Calculated properties

| formula | system | functional | smallest calcium–carbon internuclear separation (central atom to ligand) [Å] | longest center-to-ligand Ca–C distance [Å] | allyl-Ca-allyl angle [degrees] |
|---|---|---|---|---|---|
| gaseous Ca(allyl)2 | name: bis(allyl)calcium | ωB97X-D3(BJ) | 2.531 | 2.569 | 174 |